Simulation summary

| compound | theory | result |
|---|---|---|
| PtTeS/molybdenum sulfide selenide vdW heterojunction | r2SCAN+rVV10 | binding energy 16.5 meV/Å²; spacing 3.25 Å; interface dipole 0.114 eV |
| hafnium nitride bromide/tin diselenide vdW heterojunction | r2SCAN+rVV10 | binding energy 13.0 meV/Å²; spacing 3.57 Å; interface dipole -0.0560 eV |
| WSSe/bismuth telluroiodide vdW heterojunction | r2SCAN+rVV10 | binding energy 13.6 meV/Å²; spacing 3.63 Å; interface dipole -0.00804 eV |
| zirconium triselenide/Bi₂Te₂S vdW heterojunction | r2SCAN+rVV10 | binding energy 15.0 meV/Å²; spacing 3.59 Å; interface dipole -0.0265 eV |
| gallium(II) sulfide/zirconium nitride iodide vdW heterojunction | r2SCAN+rVV10 | binding energy 13.8 meV/Å²; spacing 3.67 Å; interface dipole 0.0185 eV |
| MoSSe/MoTeS vdW heterojunction | r2SCAN+rVV10 | binding energy 17.9 meV/Å²; spacing 3.44 Å; interface dipole -0.106 eV |
| cadmium bromide/molybdenum disulfide vdW heterojunction | r2SCAN+rVV10 | binding energy 12.9 meV/Å²; spacing 3.45 Å; interface dipole -0.0672 eV |
| InOBr on In2Se3-tet | r2SCAN+rVV10 | binding energy 9.98 meV/Å²; spacing 3.48 Å; interface dipole -0.00167 eV |
| hafnium nitride chloride/In2Se3-oct vdW heterojunction | r2SCAN+rVV10 | binding energy 12.2 meV/Å²; spacing 3.45 Å; interface dipole -0.0887 eV |
| bismuth triiodide/hafnium nitride bromide vdW heterojunction | r2SCAN+rVV10 | binding energy 10.7 meV/Å²; spacing 3.67 Å; interface dipole 0.0290 eV |
| PtSSe on WTeSe | r2SCAN+rVV10 | binding energy 16.1 meV/Å²; spacing 3.50 Å; interface dipole 0.0115 eV |
| SnO on HfS3 | r2SCAN+rVV10 | binding energy 13.0 meV/Å²; spacing 3.74 Å; interface dipole -0.00499 eV |
| MoSi₂N₄/SnSb₂Te₄ vdW heterojunction | r2SCAN+rVV10 | binding energy 16.3 meV/Å²; spacing 3.55 Å; interface dipole -0.125 eV |
| aluminum oxychloride/cadmium iodide vdW heterojunction | r2SCAN+rVV10 | binding energy 9.35 meV/Å²; spacing 3.60 Å; interface dipole -0.0575 eV |
| MgPSe₃/phosphorene vdW heterojunction | r2SCAN+rVV10 | binding energy 15.1 meV/Å²; spacing 3.57 Å; interface dipole -0.0697 eV |
| CH/BiBrTe vdW heterojunction | r2SCAN+rVV10 | binding energy 12.0 meV/Å²; spacing 2.98 Å; interface dipole -0.0726 eV |
| In2Se3-oct/arsenene vdW heterojunction | r2SCAN+rVV10 | binding energy 12.9 meV/Å²; spacing 3.49 Å; interface dipole 0.220 eV |
| gallium germanium telluride/palladium disulfide vdW heterojunction | r2SCAN+rVV10 | binding energy 13.8 meV/Å²; spacing 3.49 Å; interface dipole -0.0401 eV |
| CF on BiOI | r2SCAN+rVV10 | binding energy 11.6 meV/Å²; spacing 3.21 Å |
| CdBr2 on HfS2 | r2SCAN+rVV10 | binding energy 11.3 meV/Å²; spacing 3.43 Å; interface dipole -0.0681 eV |
| carbon monofluoride/tungsten diselenide vdW heterojunction | r2SCAN+rVV10 | binding energy 15.2 meV/Å²; spacing 3.14 Å |
| gallium(II) sulfide/SnSb₂Te₄ vdW heterojunction | r2SCAN+rVV10 | binding energy 13.4 meV/Å²; spacing 3.54 Å; interface dipole 0.0110 eV |
| tungsten ditelluride/MoSi₂N₄ vdW heterojunction | r2SCAN+rVV10 | binding energy 19.0 meV/Å²; spacing 3.62 Å; interface dipole 0.132 eV |
| Mo₀.₂₅W₀.₇₅Se₂/hafnium disulfide vdW heterojunction | r2SCAN+rVV10 | binding energy 15.7 meV/Å²; spacing 3.44 Å; interface dipole -0.0716 eV |